Calculated properties

| Formula | Space group | System | Functional | Remark | Result | measured |
|---|---|---|---|---|---|---|
| cadmium zinc oxide (CdZnO2) | R3m | (11-20) face, 8.4 Å thick | DFT-PBEsol | - | surface energy σ 0.74 J/m2 | - |
| CrAsSe4 | P2/m | sheet, 2 layers | rev-vdW-DF2 | - | average DOS within approximately ±0.2 eV of the Fermi level 0.486 states/eV per atom; DOS spin polarization near E_F 23.21 %; maximum atom-resolved spin moment 2.305 μB | - |
| epsilon-TaN | P-62m | - | DFT-PBEsol | - | formation enthalpy -1.37 eV per atom | TaN (phase not stated): formation enthalpy -58.2 kcal/mol (298 K) |
| NaSi2N3 | Cmc21 | Cd_Na center, Cd doping level: 25% | DFT (r2SCAN) | doubtful | net spin magnetisation per cell 0.499 μB; maximum atom-resolved spin moment 0.164 μB | - |
| AlBNP (11-20) surface | P3m1 | 4.8 Å thick | rev-vdW-DF2 | - | ionization potential 5.67 eV | - |
| magnesium cadmium zinc oxide (MgCdZn2O4) | Amm2 | (010) face, 7.9 Å thick | CHGNet 0.3.0 (machine-learned potential) | - | surface energy σ 1.75 J/m2 | - |
| GeSi3 | R3m | (11-20) surface, 7.8 Å film, hydrogen-capped | HSE06@PBE | - | ionization potential 5.02 eV | - |
| cadmium zinc sulfide (Cd2ZnS3) | C2 | (100) face, 6.0 Å thick | DFT-PBEsol | - | surface energy σ 0.48 J/m2 | - |
| thenardite-type Ag2SO4 (001) surface | - | 15.3 Å thick | LAK | doubtful: it includes the strain energy of another functional's geometry | surface energy σ 0.56 J/m2 | - |
| Ga3P2As | Cm | Hg_Ga center (site 6 of 6), Hg doping level: 5.56% | DFT-PBE | - | a 13.14 angstrom; lattice constant b 3.956 angstrom; lattice parameter c 11.24 angstrom; mean dopant–neighbour distance over the 4 closest atoms 2.530 angstrom; relative change in volume per atom 1.090 % | - |
| wolframite-type InVO4 | P2/c | - | DFT-PBE | - | computed energy band gap 1.60 eV | - |
| chalcopyrite NaPN2 (110) surface | I-42d | 10.5 Å thick | DFT (LDA) | - | electron affinity χ 2.61 eV | - |